Computed values

Rh7Ir3 [C2/m], dilute Bi solute by r2SCAN => heat of solution of Bi 0.72 eV, heat of solution of Bi at saturation 1.10 eV, change of volume by one atom of Bi 8.2 Å³
C40 TaSi2 [P6422], dilute Bi solute by r2SCAN => heat of solution of Bi 3.30 eV, heat of solution of Bi at saturation 3.30 eV, change of volume by one atom of Bi 13.3 Å³
MgSi₂₃ [Pm-3n], bismuth dissolved at low concentration by r2SCAN => heat of solution of Bi 0.74 eV, heat of solution of Bi at saturation 1.10 eV, change of volume by one atom of Bi 2.9 Å³
A15 Nb3Si [Pm-3n], dilute Bi solute by r2SCAN => heat of solution of Bi -0.36 eV, heat of solution of Bi at saturation -0.17 eV, change of volume by one atom of Bi 11.6 Å³
Hf₆CN₅ [C2/m], bismuth dissolved at low concentration by r2SCAN => heat of solution of Bi 5.70 eV, heat of solution of Bi at saturation 5.70 eV, change of volume by one atom of Bi 9.2 Å³
Y₂Ge₅ [Pmmn], bismuth dissolved at low concentration by r2SCAN => heat of solution of Bi -0.24 eV, heat of solution of Bi at saturation -0.05 eV, change of volume by one atom of Bi 11.4 Å³
Hf3ZrN2 [C2/m], dilute Bi solute by PBEsol => heat of solution of Bi 2.12 eV, heat of solution of Bi at saturation 2.97 eV, change of volume by one atom of Bi 6.5 Å³
Hf3Co [Cmcm], dilute Bi solute by r2SCAN => heat of solution of Bi 0.11 eV, heat of solution of Bi at saturation 0.92 eV, change of volume by one atom of Bi 2.7 Å³